First-principles data

Cu6SnO8 (Fm-3m) was studied in DFT-r2SCAN, where its magnitude of the Cu spin magnetic moment with spin-orbit coupling equals 0.55 μB. Within r2SCAN+U+rVV10, CsFeI4 (P21/c) is found to have a magnitude of the Fe spin magnetic moment with spin-orbit coupling of 3.80 μB. Within r2SCAN+rVV10, Tl₂CrUSe₄ (P2/m) is found to have a magnitude of the Cr spin magnetic moment with spin-orbit coupling of 3.35 μB, a magnitude of the U spin magnetic moment with spin-orbit coupling of 2.09 μB and a total m_s (with SOC) of 5.81 μB per formula unit. FrNpTe₂ (P6₃/mmc) was studied in r2SCAN+rVV10, where its magnitude of the Np spin magnetic moment with spin-orbit coupling equals 3.73 μB and its total m_s (with SOC) equals 3.88 μB per formula unit. Rh₂Pt₅Cu₂ (C2/m) was studied in DFT-r2SCAN, where its magnitude of the Rh spin magnetic moment with spin-orbit coupling equals 0.40 μB. Within r2SCAN+U, SrPu(BO₃)₂ (R3̄) is found to have a magnitude of the Pu spin magnetic moment with spin-orbit coupling of 3.43 μB and a total m_s (with SOC) of 3.84 μB per formula unit. Within r2SCAN+rVV10, Rb₂UPu₂Se₆ (C2/m) is found to have a magnitude of the U spin magnetic moment with spin-orbit coupling of 1.92 μB, a magnitude of the Pu spin magnetic moment with spin-orbit coupling of 4.63 μB and a total m_s (with SOC) of 11.61 μB per formula unit. CrZrTaO₆ (P4₂nm) was studied in r2SCAN+U, where its magnitude of the Cr spin magnetic moment with spin-orbit coupling equals 2.45 μB. ScNiPt₂ (P4/mmm) was studied in DFT-r2SCAN, where its magnitude of the Ni spin magnetic moment with spin-orbit coupling equals 0.61 μB and its total m_s (with SOC) equals 0.64 μB per formula unit. Na2ZnU2(C2O4)6·4H2O (P-1) was studied in r2SCAN+U, where its magnitude of the U spin magnetic moment with spin-orbit coupling equals 1.66 μB. SnGeMoO6 (P42nm) was studied in DFT-r2SCAN, where its magnitude of the Mo spin magnetic moment with spin-orbit coupling equals 1.06 μB. Within DFT-r2SCAN, YbPdO₃ (Cmcm) is found to have a magnitude of the Yb spin magnetic moment with spin-orbit coupling of 0.66 μB, a magnitude of the Pd spin magnetic moment with spin-orbit coupling of 0.44 μB and a total m_s (with SOC) of 0.10 μB per formula unit. Within r2SCAN+U, Bi₂FeGaO₆ (P1) is found to have a magnitude of the Fe spin magnetic moment with spin-orbit coupling of 3.77 μB. Within r2SCAN+U+rVV10, TlBiNiCl₆ (P312) is found to have a magnitude of the Ni spin magnetic moment with spin-orbit coupling of 1.69 μB. Within DFT-r2SCAN, NiMnTe₃ (R3̄) is found to have a magnitude of the Ni spin magnetic moment with spin-orbit coupling of 0.53 μB and a magnitude of the Mn spin magnetic moment with spin-orbit coupling of 3.92 μB. BiNiIO6 (P-31c) was studied in DFT-r2SCAN, where its magnitude of the Ni spin magnetic moment with spin-orbit coupling equals 1.63 μB.